DFT results

When Al1 Fe2 V1 (F222) is calculated with MS-B86bl (remark: doubtful: it includes the strain energy of another functional's geometry), the energy of mixing ΔE_mix (reference states: VAl3 and VFe3, both in space group I4/mmm) is -44.64 meV atom⁻¹.